Q: What does PET-OMat-S (machine-learned potential) give for yttrium scandium aluminum nitride (YSc₂AlN₄) (Pmm2, orthorhombic)?
A: The energy of formation is -1.6 eV/atom.